Calculated properties

Task: estimate the DFT-LDA result for hexagonal SrAg₄Zn (space group P6̄m2, #187) (+2% isotropic strain within the (0001) plane) (remark: doubtful).
Answer: density of states within about 0.2 eV of the Fermi level 0.433 states/eV per atom

Task: estimate the rVV10 result for tetragonal neptunium monoantimonide (space group P4/mmm, #123).
Answer: density of states within about 0.2 eV of the Fermi level 2.817 states/eV per atom, mean Fermi velocity 1.266 10⁵ m/s, spin polarisation near the Fermi level 87.94 % and largest spin moment on one atom 4.051 μB
Experiment gives NpSb (Fm-3m) an ordered moment of 2.5 μB (for Np, 4.2 K).

Q: What does GGA-PBEsol give for rhombohedral SbAgSe₂ (space group R3̄m, #166)?
A: The density of states within about 0.2 eV of the Fermi level is 0.141 states/eV per atom.

Q: What does HSE give for tetragonal TiVSi (space group P4/nmm, #129) (in the HfVSi lattice)?
A: The density of states within about 0.2 eV of the Fermi level is 0.409 states/eV per atom.

Task: estimate the r²SCAN result for monoclinic RuPd₅ (space group C2/m, #12) (+0.8% [100] uniaxial strain).
Answer: density of states within about 0.2 eV of the Fermi level 1.549 states/eV per atom, energy relative to the unstrained cell 0.606 meV/atom and uniaxial stress, positive in tension 1.619 GPa

Task: estimate the PBEsol+SOC result for hexagonal Hf₂ScN (space group P6₃/mmc, #194).
Answer: density of states within about 0.2 eV of the Fermi level 0.971 states/eV per atom

Task: estimate the HLE17 result for CsCrO2 (space group Fd-3m).
Answer: density of states within about 0.2 eV of the Fermi level 0.522 states/eV per atom, spin polarisation near the Fermi level 100 % and largest spin moment on one atom 3.012 μB

Q: What does GGA-PBEsol give for orthorhombic WMo₃TiC₅ (space group Amm2, #38) (in the WMo₃CrC₅ lattice)?
A: The density of states within about 0.2 eV of the Fermi level is 0.461 states/eV per atom.

Q: What does r²SCAN give for tetragonal Ni₅GaAs (space group P4/mmm, #123)?
A: The density of states within about 0.2 eV of the Fermi level is 0.213 states/eV per atom.

Task: estimate the TM result for NaCu2LaSb2 (space group P-3m1).
Answer: density of states within about 0.2 eV of the Fermi level 0.144 states/eV per atom

Q: What does LAK give for tetragonal SrScSb (space group I4/mmm, #139)?
A: The density of states within about 0.2 eV of the Fermi level is 1.148 states/eV per atom.

Task: estimate the GGA-PBEsol result for trigonal Be₂PbS₃ (space group P3̄m1, #164).
Answer: density of states within about 0.2 eV of the Fermi level 0.123 states/eV per atom

Task: estimate the GGA-PBEsol result for tetragonal Ta₅VCr₂ (space group I4/mmm, #139) (+4.5% equibiaxial strain in (110), other strain components zero).
Answer: density of states within about 0.2 eV of the Fermi level 1.388 states/eV per atom, energy relative to the unstrained cell 81.34 meV/atom and mean in-plane stress, positive in tension 16.99 GPa

Task: estimate the HSE result for tetragonal Ti₂Mo₂Ru (space group I4/mmm, #139) (+2.4% [100] uniaxial strain).
Answer: density of states within about 0.2 eV of the Fermi level 0.376 states/eV per atom

Q: What does GGA-PBEsol give for tetragonal Ti₂Fe₂RhNiAl₂ (space group P4̄m2, #115) (remark: doubtful)?
A: The density of states within about 0.2 eV of the Fermi level is 0.436 states/eV per atom.

Task: estimate the HISS+SOC result for orthorhombic AgAu₂Sn (space group Cmc2₁, #36) (remark: doubtful).
Answer: density of states within about 0.2 eV of the Fermi level 0.271 states/eV per atom

Task: estimate the DFT-LDA result for orthorhombic Nb₄Al (space group Fmmm, #69) (-1.5% [001] uniaxial strain).
Answer: density of states within about 0.2 eV of the Fermi level 0.994 states/eV per atom

Task: estimate the WC result for monoclinic Hf₃Zr₂N₄ (space group C2/m, #12) (+2.4% isotropic strain within the (001) plane).
Answer: density of states within about 0.2 eV of the Fermi level 0.427 states/eV per atom

Q: What does DFT-LDA give for tetragonal ScAuIn₅ (space group P4/mmm, #123)?
A: The density of states within about 0.2 eV of the Fermi level is 0.448 states/eV per atom.

Q: What does r²SCAN give for tetragonal RhAl₂ (space group I4/mmm, #139)?
A: The density of states within about 0.2 eV of the Fermi level is 0.273 states/eV per atom and the mean Fermi velocity is 6.307 10⁵ m/s.

Task: estimate the mBEEF result for Mg2Cu2Si3 (space group C2/m).
Answer: density of states within about 0.2 eV of the Fermi level 0.266 states/eV per atom

Task: estimate the GGA-PBEsol result for tetragonal Ni₄BGe (space group P4/mmm, #123).
Answer: density of states within about 0.2 eV of the Fermi level 0.407 states/eV per atom

Task: estimate the r²SCAN result for tetragonal FeNi₆Cu (space group P4/mmm, #123).
Answer: density of states within about 0.2 eV of the Fermi level 0.766 states/eV per atom, spin polarisation near the Fermi level -58.62 %, largest spin moment on one atom 3.141 μB and orbital moment of the most magnetic element 0.054 μB

Task: estimate the HSE result for Fe7Ni2 (space group P-3m1) (+3.6% biaxial strain in the (0001) plane).
Answer: density of states within about 0.2 eV of the Fermi level 0.266 states/eV per atom, spin polarisation near the Fermi level -17.31 % and largest spin moment on one atom 3.232 μB

Task: estimate the GGA-PBEsol result for trigonal Cr₂NbTe₆ (space group P3̄1m, #162) (remark: not the ground state).
Answer: density of states within about 0.2 eV of the Fermi level 0.574 states/eV per atom, spin polarisation near the Fermi level 13.80 %, largest spin moment on one atom 2.544 μB, magnetocrystalline anisotropy (positive for an easy axis) -0.189 meV/atom, magnetocrystalline anisotropy per volume (positive for an easy axis) -1.210 MJ/m³ and orbital moment of the most magnetic element 0.009 μB

Task: estimate the r²SCAN+D3(BJ) result for 1T''-VTe2 (space group C2/m) (+2% biaxial strain in the (010) plane).
Answer: density of states within about 0.2 eV of the Fermi level 0.556 states/eV per atom, energy relative to the unstrained cell 4.898 meV/atom and mean in-plane stress, positive in tension 1.571 GPa

Task: estimate the GAM result for Ti3TaMg2C2 (space group P3m1).
Answer: density of states within about 0.2 eV of the Fermi level 0.733 states/eV per atom

Task: estimate the vdW-DF3-opt2 result for rock-salt ZnTe (space group Fm-3m).
Answer: density of states within about 0.2 eV of the Fermi level 0.545 states/eV per atom and mean Fermi velocity 6.497 10⁵ m/s

Q: What does HSE give for tetragonal Fe₅Pt₄Mn (space group P4/mmm, #123)?
A: The density of states within about 0.2 eV of the Fermi level is 0.395 states/eV per atom, the spin polarisation near the Fermi level is -50.18 % and the largest spin moment on one atom is 3.947 μB.

Q: What does HSE give for ZrTa2Ti3Sn3 (space group Amm2)?
A: The density of states within about 0.2 eV of the Fermi level is 0.303 states/eV per atom.

Q: What does r²SCAN give for cubic Fe₃As (space group Pm3̄m, #221)?
A: The density of states within about 0.2 eV of the Fermi level is 0.391 states/eV per atom, the mean Fermi velocity is 5.386 10⁵ m/s, the spin polarisation near the Fermi level is -19.22 %, the shear modulus (Hill average) is 67.16 GPa, the Young's modulus (Hill average) is 176.4 GPa and the elastic constant C11 is 213.8 GPa.

Q: What does HSE give for tetragonal Pt₅Ag (space group P4/mmm, #123)?
A: The density of states within about 0.2 eV of the Fermi level is 0.900 states/eV per atom.